Calculated properties

Calculations on the (122) face of orthorhombic PbTiO3 (lead titanium oxide) in Amm2, no. 38 with r2SCAN meta-GGA yield a specific surface energy of 0.93 J/m^2.
Calculations on the (31-2) surface of ZnNi4O5 in C2/m with r2SCAN meta-GGA yield a specific surface energy of 1.06 J/m^2.